Simulation summary

- La4AgHgCu2Sb8 [I-42m]: DFT-PBEsol La2AgCuSb4–La2HgCuSb4 mixing energy (P-4m2 endmembers as reference) -12.22 meV atom⁻¹